Simulation summary

Within r2SCAN, Hf₄MoPd (P4/mmm) is found to have a real part of the dielectric function at 633 nm of -0.13 and an ε2 at 633 nm of 18.
TiCu₃Au₄ (Pmma) was studied in r2SCAN, where its real part of the dielectric function at 633 nm equals 0.03 and its ε2 at 633 nm equals 25.